Computed values

La3LuAl4O12 (Im-3m)
functional: HSE
remark: doubtful: the cell and its end members may not have kept one structure
E_mix (ref. LaAlO3 and LuAlO3, both Pm-3m): 5.564 meV atom⁻¹

LaLu3Al4O12 (Im-3m)
functional: MS1
remark: doubtful: it includes the strain energy of another functional's geometry
E_mix (ref. LaAlO3 and LuAlO3, both Pm-3m): 5.439 meV atom⁻¹